At the HSE06-D3(BJ)//r2SCAN+rVV10 level, the reaction Hf(dmae)3* + Cl* → Hf vacancy + HfCl(dmae)3(g) (dmae = 2-dimethylaminoethoxide) at a top Hf atom (originally bonded to 4 O and 3 Cl) on Cl-terminated m-HfO2(-111) (9.2 Cl nm⁻²) (1.31 nm² supercell) (remark: not checked against measurements; includes the strain of a crowded layer; may include a rearrangement of the surface) shows an etch product desorption energy of 2.77 eV.
At the PBEsol on HSE06 geometries level, a nearest-neighbor Pt(Si)–S(Si) pair in Si (charge +1, spin 1/2, about C1 symmetry, nucleus: S with 3 Si at 2.33 Å and 1 Pt at 2.45 Å, part of the defect, 2.45 Å from the atom with the most spin) (remark: rough, as it's sensitive to the k-mesh; the isotropic part lacks core polarization) shows an isotropic ³³S hyperfine constant of 33.0 MHz and a ³³S axial hyperfine coupling constant b (where A∥ = a + 2b) of -0.47 MHz.
According to r2SCAN molecular dynamics, the O primary knock-on atom (PKA) in SiO2 (α-quartz structure, PKA coordinated by 2 Si, 180-atom supercell, T = 0 K, recoil direction ~3° from [10-10] and 28° from the direction to a bonded neighbor, impact parameter 0.8 Å to the Si atom 1.4 Å ahead, single trajectory at a PKA energy of 35.7 eV) has a recoil atom displacement after 2.71 fs of 0.54 angstrom, a recoil atom displacement after 3.83 fs of 0.72 angstrom, a recoil atom displacement after 5.74 fs of 0.95 angstrom, a recoil atom displacement after 8.84 fs of 1.28 angstrom, a recoil atom displacement after 12.82 fs of 1.69 angstrom and a recoil atom displacement after 18.37 fs of 2.20 angstrom.
According to optB88-vdW//rev-vdW-DF2, the reaction Ir(MeCp)(chd)* → Ir(chd)* + (MeCp)* on Ir(100) (chd: 1,3-cyclohexadiene) (remark: the same calculation in rev-vdW-DF2 missed its lab check) has an E_TS − E(gas-phase reactant) of -3.94 eV.
According to r2SCAN+rVV10//rev-vdW-DF2, the dissociation of adsorbed CH3CH2I into adsorbed C2H5 and I on I-precovered Mo(110) (5.3 I atoms per nm²) (supercell area of 1.12 nm²) (remark: the same calculation in rev-vdW-DF2 missed its lab check on clean surfaces' barriers; the layer rearranges into a higher form than its reference, and a lower one may exist) has a reverse barrier height, E_b,rev, from products at infinite separation on the surface of 1.86 eV.
According to HSE06 ΔSCF on r2SCAN+rVV10 geometries, a surface Ti atom (bonded to 5 O, and to O of the adsorbate; 1.3 Å below the adsorbate-free surface's top heavy atom; one of 2 alike) beside reacted acetic acid (split into C2H3O2 (on Ti) and H (on O)) on bare rutile TiO2(110) (coverage 0.87 per nm²) (remark: its calibration, in a metal, may not carry over; other products may be lower; less sure, as electrons probably drifted into a level that the hole pulls down; less sure for a transition metal in a compound) has a binding energy E_b of the titanium 2p3/2 level with respect to the vacuum level of the surface without adsorbates (calibrated to one measured line) of 464.32 eV.
At the HSE06 level, As on In's site near the interface of HfO2 on In-terminated InAs(001) (0.9 Å into the InAs from interface 2, the lower cation-terminated (001) face of InAs against HfO2, at a site bonded to 2 As + 2 O) (remark: one site in one model; one charge is only metastable; this method missed its lab check) shows a +2/+1 trap level above the InAs valence band edge of 0.81 eV, a thermodynamic transition level (+2/+1), energy below the conduction band edge of InAs of -0.56 eV, a +2/+1 trap level above the valence band edge of amorphous HfO2 of 2.96 eV, a trap depth below the conduction band of amorphous HfO2, +2/+1 transition of 2.60 eV, a +2/0 trap level above the InAs valence band edge of 0.68 eV and a thermodynamic transition level (+2/0), energy below the conduction band edge of InAs of -0.43 eV.
At the r2SCAN on HSE06 geometries level, Ca on Zr's site next to N on O's site in monoclinic ZrO2 [P21/c] (charge +2, spin 1/2, on the O site with 3 Zr at a mean 2.09 Å, about C1 symmetry, nucleus: Zr with 7 O at 2.04 to 2.32 Å, 3.12 Å from the atom with the most spin) (remark: the isotropic part lacks core polarization; in a test radical the isotropic part was over 25% off the all-electron value) shows a Zr-91 spin-dipolar hyperfine constant A_dip (A∥ = A_iso + 2A_dip) of -2.28 MHz.